Simulation summary

substitution of C7H5O2⁻ for H2O in aqueous [Ga(H2O)6]³⁺ to form [Ga(C7H5O2)(H2O)5]²⁺, ligand, in any protonation state: benzoate by PBE0-D3(BJ)/SMD//B3LYP-D4 with no outer waters (remark: the same calculation in ωB97M-V/SMD missed its lab check; the method's mean absolute error on like measurements is 8.8 log units) -> lg K for complex formation at 25 °C 14.3
Σ31 (7-32)[11-2] symmetric tilt grain boundary in rock-salt TiN by RPBE (remark: not checked against measurements) -> grain boundary energy 2.286 J/m²
gas-phase dissociative ionization e⁻ + 4-ClC6H4NH2 → C6H4Cl (SMILES Clc1cc[c]cc1) + NH2⁺ + 2 e⁻, parent molecule: 4-chloroaniline by PBE0-D3(BJ)//ωB97X-D3(BJ) -> thermochemical reaction threshold ΔE(0 K) 15.52 eV
bare, unpassivated (001) surface of the C54 polymorph of TiSi2, Si atom (bonded to N and 3 C; one of 2 alike) of intact adsorbed SiMe3(NHSiMe3), coverage 0.64 × 10¹⁴ cm⁻² by r2SCAN on r2SCAN+rVV10 geometries (remark: the thin slab distorts; the surface is metastable, as it has a lower form; a bond of the surface opens; the hole is probably overscreened in this small cell) -> Bader charge on core-ionised Si, counting the hole's positive charge 2.19 e, adsorbate Bader electron gain in the core-hole state (overstates charge transfer) 0.30
the reaction CFO* → CO* + F* on Ru(0001) by RPBE//rev-vdW-DF2 -> activation energy (Ea) relative to the adsorbed reactant state 0.39 eV
gas-phase dissociative ionization e⁻ + GeF4(SMe2) → GeF4⁺ + Me2S + 2 e⁻ by ωB97M-V//ωB97X-D3(BJ) (remark: not checked against measurements) -> thermochemical reaction threshold ΔE(0 K) 15.16 eV
gas-phase reaction Mo(CO)5 + SiH3OH → MoH(OSiH3)(CO)5, second reactant: a molecular model of a lone silanol, in its smallest model; surface modeled: silica by ωB97X-D3(BJ) -> Hirshfeld charge of Mo in the first reactant 0.27 e, second reactant's reacting H–O bond length 0.96 angstrom, Mayer's bond order for the reacting hydrogen-oxygen bond in the second-listed reactant 0.94
monoclinic CuAl (C2/m), stoichiometric, monoclinic cell with β = 125° by PBEsol + transition-state theory with r2SCAN vibrations (remark: the same calculation in r2SCAN missed its lab check on diffusion in compounds; leaves out a mechanism that could be faster; a lower path may exist) -> -d ln D/d(1/kBT) at 300 °C, D being the net-transport (not tracer) diffusivity of Al along b 1.76 eV, log₁₀(Db / cm² s⁻¹) for net Al transport at 100 °C (non-tracer) -24.8, log₁₀(Db / cm² s⁻¹) for net Al transport at 300 °C (non-tracer) -16.5, log₁₀(Db / cm² s⁻¹) for net Al transport at 400 °C (non-tracer) -14.2